When the (11-20) surface of YAlO3 (R-3c) (5.3 Å film) is calculated with GGA-PBE, the CBM depth below vacuum is 2.3 eV.
When the (010) surface of Ge2Sb2Te5 (Cm) (12.2 Å film) is calculated with r2SCAN+rVV10, the CBM depth below vacuum is 4.1 eV.
We ran revPBE on zirconium(IV) oxide(100) (P42/nmc) (t_film = 5.4 Å) and found that its CBM depth below vacuum is 2.2 eV. Experimentally, ZrO2 (phase not stated) has an electron affinity of 2.5 eV.
We ran GGA-PBEsol on the (11-20) surface of 2H-SiC (P63mc) (6.2 Å film, hydrogen-capped) and found that its CBM depth below vacuum is 2.0 eV.
We ran GGA-PBEsol on a (001) thin film of tin(IV) oxide (approx. thickness 8 Å, S instead of the outermost O) and found that its CBM depth below vacuum is 5.8 eV.
When TiTl2F6(11-20) (P-3m1) (t_film = 8.8 Å) is calculated with r²SCAN, the CBM depth below vacuum is 4.1 eV.
When the (11-20) surface of CuPt-ordered In2PAs (R3m) (8.4 Å film) is calculated with rSCAN, the CBM depth below vacuum is 4.0 eV.
We ran GGA-PBEsol on Ge2STe(010) (Cm) (t_film = 16.1 Å) and found that its CBM depth below vacuum is 4.1 eV.
We ran GGA-PBE on In3PAsSb(100) (Imm2) (t_film = 10.9 Å) and found that its CBM depth below vacuum is 4.1 eV.
We ran AM05 on strontium nitride fluoride(11-20) (R-3m) (t_film = 7.6 Å) (remark: doubtful: the pseudopotential, basis or grid may have caused an error) and found that its CBM depth below vacuum is 0.4 eV.
When Si2CGe(010) (Cm) (t_film = 8.5 Å) is calculated with PBEsol+D3(BJ), the CBM depth below vacuum is 4.8 eV.
We ran rev-vdW-DF2 on an isolated sheet of cadmium dichloride (R-3m) (number of layers: 3) and found that its CBM depth below vacuum is 4.6 eV.
When M'-type yttrium orthotantalate(010) (t_film = 16.3 Å) is calculated with GGA-PBE, the CBM depth below vacuum is 3.3 eV.
When an isolated sheet of WSeTe (P-3m1) (number of layers: 2) is calculated with PBE+D3(BJ), the CBM depth below vacuum is 3.3 eV.
We ran HSE03 on an isolated sheet of Bi3SbTe6 (remark: doubtful) and found that its CBM depth below vacuum is 4.3 eV.
When AlInO3(100) (C2/m) (t_film = 18.9 Å) is calculated with GGA-PBEsol, the CBM depth below vacuum is 4.1 eV.